tetragonal Hf4InSn (space group P4/mcc); HISS; mean density of states in a window of roughly ±0.4 eV centred on EF 0.462 states/eV per atom
monoclinic Ga2V2O7 (space group C2/m); DFT-r2SCAN; V/N 12 A^3/atom
(110)-oriented tetragonal Pd4AuZn5 surface (space group P4/mmm), film thickness 8.1 Å; HSE12s (remark: doubtful: it includes the strain energy of another functional's geometry); specific surface energy 1.2 J/m2
orthorhombic LiAgCuPS4 (space group Aem2); sX-LDA; theoretical band gap 2.8 eV
monoclinic La8As3PSe4 (space group C2); optPBE-vdW (remark: doubtful: it includes the strain energy of another functional's geometry); mixing enthalpy with respect to C2/c La2AsSe and C2/c La2PSe 0.624 meV per atom
cubic Na2PdH6 (space group Fm-3m); r2SCAN-L; electron effective mass 0.45 m₀
(110)-oriented tetragonal Mn3Co5Ni2 surface (space group P4/mmm), film thickness 6.9 Å; DFT-HSE06 (remark: not the ground state); net magnetization 2.3 μ_B/atom
LaTeO (space group Cmce); r2SCAN+rVV10 (remark: doubtful: it includes the strain energy of another functional's geometry); ΔEf -2.7 eV/atom
Hf3ZnO (space group Cmcm), (110) surface, 6.4 Å film; DFT-HSE06 (remark: doubtful: it includes the strain energy of another functional's geometry); specific surface energy 2.0 J/m2
orthorhombic Ni2CoCu5Al8 (space group Amm2); DFT-r2SCAN; V/N 12 A^3/atom
monoclinic Ga5Al3As7Sb (space group Pm), In(Al) center (site 1 of 3), substitution level 1/6; HSE03; theoretical largest energy gap near the Fermi level 0.868 eV; theoretical energy separation between the highest filled and lowest empty states 0.868 eV
Cd3Zn2Te5 (space group Cm), (010) surface, 4.5 Å film; BEEF-vdW; electron affinity 3.6 eV